Calculated properties

crystal  symmetry  system  theory  remark  result
Ca₃Sc₂O₆  I4/mmm  fixed Ca₃Ga₂O₆ cell  HSE06  -  mean nearest-neighbor separation 2.022 Å; average Sc-site bond length (5 nearest neighbors) 1.942 Å
SrN6  P21/m  +1.5% uniaxial strain along [100], other dimensions held  r²SCAN  -  mean nearest-neighbor separation 1.395 Å; shortest center-to-vertex distance in the Sr coordination polyhedron 2.711 Å; largest Sr–ligand distance in the first coordination shell 2.982 Å
SnHg₂STe₂  C2/m  fixed SnPb₂STe₂ cell  r²SCAN  -  mean nearest-neighbor separation 2.862 Å; average Hg-site bond length (6 nearest neighbors) 3.157 Å
MoClI₃  P6₃mc  fixed HfClI₃ cell  HSE06+D3  -  mean nearest-neighbor separation 2.432 Å; average distance from the Mo site to its first coordination shell 2.223 Å
Ba5Hf4Se13  I4/mmm  on the lattice of Ba5Hf4S13  r²SCAN  -  mean nearest-neighbor separation 2.682 Å; average distance from the Se site to its first coordination shell 2.514 Å
Li₆PO₅Br  F4̄3m  +1.5% (001) biaxial strain, out-of-plane dimension fixed  HSE06  -  mean nearest-neighbor separation 1.865 Å; shortest center-to-vertex distance in the Li coordination polyhedron 1.935 Å; largest Li–ligand distance in the first coordination shell 1.990 Å
PbAs  C2/m  -4.5% uniaxial strain along [001], other dimensions held  r²SCAN+rVV10  -  mean nearest-neighbor separation 2.594 Å; shortest center-to-vertex distance in the As coordination polyhedron 2.407 Å; largest As–ligand distance in the first coordination shell 2.412 Å
Sr₄Pd₈Bi₃Sb  Fmm2  +3% (010) biaxial strain, out-of-plane dimension fixed  r²SCAN  -  mean nearest-neighbor separation 2.822 Å; shortest center-to-vertex distance in the Sb coordination polyhedron 2.678 Å; largest Sb–ligand distance in the first coordination shell 2.745 Å
Fe₂Ir₃  C2/m  two-up, one-down spin sequence  PBEsol  -  mean nearest-neighbor separation 2.569 Å
hexagonal chromium heminitride  -  +3% strain along [11̄00], no Poisson relaxation  r²SCAN  -  mean nearest-neighbor separation 1.929 Å; shortest center-to-vertex distance in the Cr coordination polyhedron 1.920 Å; largest Cr–ligand distance in the first coordination shell 1.966 Å
Zr2SnSiO8  Imm2  on the lattice of Ge2SnSiO8  r²SCAN  -  mean nearest-neighbor separation 1.807 Å; average Zr-site bond length (6 nearest neighbors) 1.987 Å
SrPd₂Si₂  P4/nmm  +2.25% shear deformation between [001] and [110]  r²SCAN  -  mean nearest-neighbor separation 2.623 Å; shortest center-to-vertex distance in the Sr coordination polyhedron 3.250 Å; largest Sr–ligand distance in the first coordination shell 3.792 Å
AgAl₄  R3̄m  -3.6% strain along [11̄00], no Poisson relaxation  r²SCAN  -  mean nearest-neighbor separation 2.778 Å; shortest center-to-vertex distance in the Ag coordination polyhedron 2.780 Å; largest Ag–ligand distance in the first coordination shell 2.864 Å
orthorhombic lutetium nickelate  -  +2.25% shear deformation between [010] and [100]  r²SCAN  -  mean nearest-neighbor separation 1.977 Å; shortest center-to-vertex distance in the Ni coordination polyhedron 1.912 Å; largest Ni–ligand distance in the first coordination shell 1.999 Å
Zr₂Ir₂Zn  P4/mbm  -  r²SCAN  doubtful  mean nearest-neighbor separation 2.725 Å
Fe₈Rh₃Pt₂Ni₃  Amm2  fixed Fe₈Co₃Pt₂Ni₃ cell  PBEsol  -  mean nearest-neighbor separation 2.477 Å; average Rh-site bond length (12 nearest neighbors) 2.548 Å
Ba3Ag2Sb4  C2/m  +3% shear strain between [001] and [010]  r²SCAN  -  mean nearest-neighbor separation 3.034 Å; shortest center-to-vertex distance in the Ba coordination polyhedron 3.572 Å; largest Ba–ligand distance in the first coordination shell 3.869 Å
α-PbO  P4/nmm  +6.75% shear strain between [100] and [001]  r²SCAN+rVV10  -  mean nearest-neighbor separation 2.307 Å; shortest center-to-vertex distance in the O coordination polyhedron 2.307 Å; largest O–ligand distance in the first coordination shell 2.322 Å
MgAsP  C222  +0.75% shear deformation between [001] and [010]  HSE06  -  mean nearest-neighbor separation 2.380 Å; shortest center-to-vertex distance in the P coordination polyhedron 2.202 Å; largest P–ligand distance in the first coordination shell 2.613 Å
BaLaTi₂N₅  P4/mmm  +1.5% strain along [001], no Poisson relaxation  r²SCAN  -  mean nearest-neighbor separation 2.155 Å; shortest center-to-vertex distance in the N coordination polyhedron 1.919 Å; largest N–ligand distance in the first coordination shell 2.052 Å
Ca₂HfTiO₆  I4/m  +2.4% strain along [100], no Poisson relaxation  HSE06  -  mean nearest-neighbor separation 2.068 Å; shortest center-to-vertex distance in the Ti coordination polyhedron 1.936 Å; largest Ti–ligand distance in the first coordination shell 1.977 Å
In₆AsP₅  P31m  +3% shear deformation between [112̄0] and [11̄00]  HSE06  -  mean nearest-neighbor separation 2.554 Å; shortest center-to-vertex distance in the P coordination polyhedron 2.540 Å; largest P–ligand distance in the first coordination shell 2.570 Å
potarite (PdHg)  P4/mmm  +4.5% shear deformation between [100] and [001]  r²SCAN  -  mean nearest-neighbor separation 2.826 Å; shortest center-to-vertex distance in the Hg coordination polyhedron 2.826 Å; largest Hg–ligand distance in the first coordination shell 3.057 Å
Mg2Pt3Si  R-3m  on the lattice of Mg2Ni3Si  r²SCAN  -  mean nearest-neighbor separation 2.449 Å; average Pt-site bond length (12 nearest neighbors) 2.603 Å